DFT results

formula, case, method, remark, result
α-quartz SiO2(0001) surface with 9.7 geminal OH groups per nm², "etch step (*O)2SiF2 + HCl(g) + NH3(g) → (*O)SiClF2 + *OH + NH3(g) (HCl breaking the Si-O back bond, with NH3 as the proton's relay), in-plane cell area of 1.44 nm²", r2SCAN+rVV10, this method missed its lab check on barriers; a higher saddle may lie on the way; a proton is already shared or passed in the adsorbed state; the saddle covers only a later part of the step, forward barrier from the adsorbed state 1.81 eV
rocksalt-structured GaN with 37.5% of its cation sites taken by Zn and 12.5% by W, "zero stress, one Ga24Zn18W6N48 special quasirandom structure (SQS)", r2SCAN+rVV10, not checked against measurements, unit-cell parameter a 4.349 Å
cubic zinc selenide, "F_Se, relaxed off-site F configuration, +1 charge state", PBEsol, "rough, as a distortion around the defect is nearly unstable", on-site IFC of F (softest axis) 1.2 eV/Å²; F self-force constant in the principal direction of intermediate stiffness 3.0 eV/Å²; on-site IFC of F (stiffest axis) 7.4 eV/Å²
O vacancy close to the Ge(001)/GeO2 interface, "5.1 Å into the amorphous GeO2 from interface 2, total charge 0, reaction: Ge-Ge + H2O → Ge-OH + H-Ge", HISS, one path at one site in one model; may include a change elsewhere in the stack; not checked against measurements, "forward energy barrier 0.72 eV; Ea,rev 1.69 eV; EFS − EIS -0.97 eV"